Computed values

According to r²SCAN, CaCd3F8 in Pm-3m has a distance between the nearest calcium and fluorine atoms of 2.34 Å and a distance between the nearest cadmium and fluorine atoms of 2.34 Å.

According to r2SCAN+rVV10, ThKRbCl6 in P-31c, no. 163 has a distance between the nearest thorium and chlorine atoms of 2.69 Å, a distance between the nearest potassium and chlorine atoms of 3.11 Å and a distance between the nearest rubidium and chlorine atoms of 3.25 Å.

According to r²SCAN, C15 Co2Pu has a distance between nearest cobalt atoms of 2.53 Å and a distance between the nearest plutonium and cobalt atoms of 2.96 Å.

At the r²SCAN level, ZnAu4AgMg2 in P4/mmm, no. 123 shows a distance between the nearest gold and zinc atoms of 2.75 Å, a distance between the nearest magnesium and gold atoms of 2.75 Å and a distance between the nearest silver and gold atoms of 2.87 Å.

According to r²SCAN, Cr4SbSe8 in R-3m, no. 166 has a distance between the nearest chromium and selenium atoms of 2.53 Å and a distance between the nearest antimony and selenium atoms of 2.80 Å.

According to r²SCAN, rock-salt TmN has a distance between the nearest thulium and nitrogen atoms of 2.39 Å.

According to r²SCAN, scheelite-type W2BiNaO8 in I-4, no. 82 has a distance between the nearest tungsten and oxygen atoms of 1.79 Å, a distance between the nearest bismuth and oxygen atoms of 2.44 Å and a distance between the nearest sodium and oxygen atoms of 2.48 Å.

According to r2SCAN+rVV10, C6H6CuN8O4 in P2_1/c, no. 14 has a distance between the nearest carbon and hydrogen atoms of 1.09 Å, a distance between the nearest carbon and oxygen atoms of 1.23 Å, a distance between nearest nitrogen atoms of 1.29 Å, a distance between the nearest carbon and nitrogen atoms of 1.32 Å and a distance between the nearest copper and oxygen atoms of 1.94 Å.

At the r²SCAN level, Fe9Cr3Y in Imm2, no. 44 shows a distance between nearest chromium atoms of 2.28 Å, a distance between nearest iron atoms of 2.40 Å, a distance between the nearest chromium and iron atoms of 2.44 Å and a distance between the nearest yttrium and iron atoms of 3.00 Å.

According to r²SCAN, Pd4RhY in Cmmm, no. 65 has a distance between the nearest rhodium and palladium atoms of 2.60 Å and a distance between the nearest yttrium and palladium atoms of 3.01 Å.

According to r2SCAN+rVV10, Nd(NO3)3·6H2O in P-1, no. 2 has a distance between the nearest hydrogen and oxygen atoms of 0.97 Å, a distance between the nearest nitrogen and oxygen atoms of 1.22 Å and a distance between the nearest neodymium and oxygen atoms of 2.40 Å.

At the r²SCAN level, Al8Ir2Mo in Immm, no. 71 shows a distance between the nearest iridium and aluminum atoms of 2.59 Å and a distance between the nearest molybdenum and aluminum atoms of 2.61 Å.